Computed values

## Ca5Bi3 (P63/mcm), neutral Ca vacancy (3-fold site), 32-atom cell, Ca-rich
DFT-PBEsol results
defect formation energy: 1.55 eV

## orthorhombic GaIn2BSb4 (Pmm2, no. 25), neutral point defect Ga_In, vs. pure elements, 32 atoms/cell
DFT-r2SCAN results
defect formation energy: -0.13 eV

## rhombohedral Pd6La2P(0001) surface (R-3m, no. 166), 22.6 Å thin film
optB88-vdW results
remark: doubtful: it includes the strain energy of another functional's geometry
surface formation energy: 1.21 J/m^2

## tetragonal Ga2In4P3As3 (P-4m2, no. 115), neutral point defect In_Ga, periodic cell with 24 atoms
DFT-r2SCAN results
average outward relaxation of the first-neighbor shell around the defect: 0.130 Å
maximum atomic displacement in the host lattice: 0.138 Å

## Pd (R-3m), (0001) surface, 6.8 Å film
DFT-r2SCAN results
electron work function: 5.25 eV
experiment: Pd (Fm-3m): work function = 4.99 eV (Richardson value, thermionic emission)

## hexagonal SnPd(10-10) surface (P6_3/mmc, no. 194), 7.1 Å thin film
PET-MAD-S 1.6 (machine-learned potential) results
remark: doubtful: the cell isn't fully relaxed
surface formation energy: 0.95 J/m^2

## scheelite-type potassium pertechnetate(001) surface, 9.4 Å thin film
DFT-r2SCAN results
E_vac − E_CBM: 4.15 eV

## TiW3 (R-3m), Re substituting for W, 1 in 24
vdW-DF3-opt2 results
density of states N(E) averaged over approximately EF ± 0.4 eV: 0.794 states/eV per atom

## tetragonal SnAgBaNaSe4 (I-4, no. 82)
optB88-vdW results
remark: doubtful: it includes the strain energy of another functional's geometry
formation energy from the elements: -0.95 eV/atom

## rhombohedral ZnAg2Sr(11-20) surface (R3m, no. 160), 6.8 Å thin film
DFT (LDA) results
remark: doubtful: the cells may differ in a second way, such as a distortion that only some of them made, so their differences needn't come from the stated change
surface formation energy: 1.10 J/m^2

## cubic In2Ni6C(111) surface (Fm-3m, no. 225), 4.3 Å thin film
DFT-r2SCAN results
density of states N(E) averaged over approximately EF ± 0.2 eV: 0.433 states/eV per atom

## rhombohedral Zn3CdSe3Te (R3m, no. 160)
DFT-r2SCAN results
bulk elastic modulus: 57 GPa